Computed values

r2SCAN+rVV10 run on Ru(EtCp)2 adsorbed on a free monolayer of WSe2, adsorbed as the whole molecule, 0.66 per square nanometre finished: shortest nonbonded distance from adsorbate H to surface Se = 2.81 Å